Calculated properties

CsSn2I5 in I4/mcm | r2SCAN+rVV10 | magnetic moment per atom: 0.00 μB per atom
Na2PtC2 in P-3m1 | r2SCAN+rVV10 | magnetic moment per atom: 0.00 μB per atom
CsWO3F in Cm | r²SCAN | magnetic moment per atom: 0.00 μB per atom
Na2CdGeO4 in Pmn2_1 | r²SCAN | magnetic moment per atom: 0.00 μB per atom
LiSrGa in P-6m2 | PBE | magnetic moment per atom: 0.00 μB per atom
Ni2InSn3 in Fmm2 | r²SCAN | magnetic moment per atom: 0.00 μB per atom
AcMgGeH in P-6m2 | HSE06 | magnetic moment per atom: 0.00 μB per atom
LuSBr in Pmmn | HSE06+D3 | magnetic moment per atom: 0.00 μB per atom
PbP2N4 in Cm | r2SCAN+rVV10 | magnetic moment per atom: 0.00 μB per atom
KNaMo2O7 in P21 | r2SCAN+rVV10 | magnetic moment per atom: 0.00 μB per atom
CsKTe3 in Imm2 | r2SCAN+rVV10 | magnetic moment per atom: 0.00 μB per atom
AgBe3ScS5 in P3m1 | r²SCAN | magnetic moment per atom: 0.00 μB per atom